{"compound": "bare Ru(0001)", "system": "C atom (bonded to N and 2 C, and to Ru of the surface; C-N 1.38 Å, C-C 1.42 to 1.46 Å, C-surface Ru 2.19 Å) of intact adsorbed benzotriazole, coverage 0.99 per nm²", "method": "r²SCAN+rVV10", "height along the surface normal, measured from the adsorbate-free slab's topmost heavy atom [angstrom]": 2.0}
{"compound": "gaseous PtBr(CO)2⁺", "system": "singlet, cation of: bromodicarbonylplatinum", "method": "ωB97X-D3(BJ)", "Hirshfeld charge q(Pt) [e]": 0.53, "Hirshfeld charge q(Br) [e]": 0.00, "lowest Hirshfeld charge on any carbonyl ligand [e]": 0.22, "most positive stockholder (Hirshfeld) charge on a single carbon monoxide ligand [e]": 0.25}
{"compound": "the reaction CH3NC(CH3)NCH2O* → CH3NC(CH3)NCHO* + H* on Cu(111)", "method": "rev-vdW-DF2", "remark": "this method missed its lab check", "activation energy from the adsorbed reactant [eV]": 0.81}
{"compound": "gaseous Al(allyl)Me2", "system": "name: (allyl)dimethylaluminium", "method": "ωB97M-V//ωB97X-D3(BJ)", "remark": "the ion is at best metastable", "C 2p character of the excess-electron orbital in the relaxed anion [%]": 80, "Al 3s character of the excess-electron orbital in the relaxed anion [%]": 6, "H 1s character of the excess-electron orbital in the relaxed anion [%]": 5, "portion of the geometry-optimised anion's extra-electron orbital falling outside the shells occupied in the free atoms [%]": 4, "root-mean-square (RMS) radius of the orbital occupied by the extra electron in the geometry-optimized anion [angstrom]": 1.9}
{"compound": "two-atom system of uncharged Na and Al in free space", "system": "most stable electronic state found", "method": "scalar-relativistic r²SCAN", "relative energy E_rel of the second-lowest vs. the lowest electronic configuration found at 1.2 Å [eV]": 0.73, "relative energy E_rel of the second-lowest vs. the lowest electronic configuration found at 1.3 Å [eV]": 0.73, "relative energy E_rel of the second-lowest vs. the lowest electronic configuration found at 1.4 Å [eV]": 0.70, "relative energy E_rel of the second-lowest vs. the lowest electronic configuration found at 1.5 Å [eV]": 0.64, "relative energy E_rel of the second-lowest vs. the lowest electronic configuration found at 1.6 Å [eV]": 0.55, "relative energy E_rel of the second-lowest vs. the lowest electronic configuration found at 1.8 Å [eV]": 0.29}
{"compound": "monoclinic HfO2", "space_group": "P21/c", "system": "Mo on Hf's site, charge 0, spin 1, about C1 symmetry, nucleus: Mo with 7 O at 2.01 to 2.19 Å, part of the defect and with the most spin", "method": "PBEsol on HSE06 geometries", "Voronoi spin population of the atom [electrons]": 1.520}
{"compound": "amorphous Si₃N₄ with 4.3×10¹⁴ cm⁻² NH₂ and 4.3×10¹⁴ cm⁻² NH", "system": "tricarbonyl(trimethylenemethane)ruthenium adsorbed on a full inhibitor layer of butyltrihydroxysilane (bound by Si(nBu)(OH)3 + NH2* → SiC4H11O3* + NH3; 3.4 per nm²), less one molecule per cell,, in-plane cell area 1.16 nm², pressure of the gas 10 Pa", "method": "transition-state theory on r²SCAN+rVV10", "remark": "not checked against measurements; one patch of a glass that a learned potential made; the reference layer relaxed to a lower form; the slab has a lower form; with estimated vibrations", "lg θeq for molecular adsorption at 250 °C, with no reactions considered": -7.4}
{"compound": "methylated amorphous SiO2 (a model of SiOCH), with 2.8 Si-CH3 and 1.4 OH per nm²", "system": "reaction O-H* + Ru(EtCp)(NC4H4) → O-Ru(NC4H4)* + EtCpH (Ru(EtCp)(NC4H4) = (ethylcyclopentadienyl)(pyrrolyl)ruthenium), 1.45 nm² cell", "method": "r²SCAN+rVV10", "remark": "not checked against measurements; one patch of a glass that a learned potential made; the slab may have a lower form", "reaction energy to the adsorbed products, relative to the separated reactants [eV]": 0.33, "E(separated products) − E(separated reactants) [eV]": 2.30, "reaction energy for desorption of the gaseous product [eV]": 1.98}